Calculated properties

crystal & system & functional & remark & result \\
\hline
clean Al(111) + 7.3 O/nm² & recoil ejection of Al from the surface, out-of-plane outward kick to Al, recoil energy 7.078 eV, surface bonds 8 Al-Al and 2 Al-O, 0.70 Å below the highest atom, 0.83 nm² cell, T 0 K, one MD run & r2SCAN molecular dynamics & - & spin moment inside the atomic spheres of the aluminum at 7.66 fs 0.00 Bohr magnetons; spin moment inside the atomic spheres of the aluminum at 15.56 fs 0.00 Bohr magnetons; spin moment inside the atomic spheres of the aluminum at 22.34 fs 0.00 Bohr magnetons; spin moment inside the atomic spheres of the aluminum at 31.13 fs 0.00 Bohr magnetons; spin moment inside the atomic spheres of the aluminum at 41.13 fs 0.00 Bohr magnetons; spin moment inside the atomic spheres of the aluminum at 50.77 fs 0.00 Bohr magnetons \\
reconstructed amorphous Al2O3 with OH & recoil ejection of Al from the surface, outward normal impulse on the aluminum atom, bound to the surface via 4 oxygen neighbors and recessed 3.04 Å from the highest atom, recoil energy 20.33 eV, one trajectory in a 1.11 nm² cell at 0 K & r2SCAN molecular dynamics & a learned potential made the glass & spin moment inside the atomic spheres of the aluminum at 42.95 fs 0.00 Bohr magnetons; spin moment inside the atomic spheres of the aluminum at 53.45 fs 0.00 Bohr magnetons; spin moment inside the atomic spheres of the aluminum at 64.81 fs 0.01 Bohr magnetons; spin moment inside the atomic spheres of the aluminum at 78.26 fs 0.04 Bohr magnetons \\
AlN(0001) partially F-terminated, 3 F to every 4 top-layer Al & recoil ejection of Al from the surface, single MD trajectory, 18.23 eV outward normal recoil of Al (3 Al-N, 2 Al-F surface bonds, depth 1.69 Å below the top atom), cell area 1.00 nm², 0 K & r2SCAN molecular dynamics & - & spin moment inside the atomic spheres of the aluminum at 4.78 fs 0.00 Bohr magnetons; spin moment inside the atomic spheres of the aluminum at 9.96 fs 0.00 Bohr magnetons; spin moment inside the atomic spheres of the aluminum at 14.83 fs 0.24 Bohr magnetons; spin moment inside the atomic spheres of the aluminum at 21.13 fs 0.29 Bohr magnetons; spin moment inside the atomic spheres of the aluminum at 26.78 fs 0.11 Bohr magnetons; spin moment inside the atomic spheres of the aluminum at 34.02 fs 0.00 Bohr magnetons \\